First-principles data

According to VASP (PBEsol), 4H-SiC, doped with 10^17.5 cm⁻³ Al, grown at 1200 °C with anion share 1 and 10^−1 bar of hydrogen (remark: hydrogen from H2 or its compound with the anion, whichever gives it the lower chemical potential) has a log10 of the holes per cm³ of 17.09 and a supersaturation of -0.976 eV.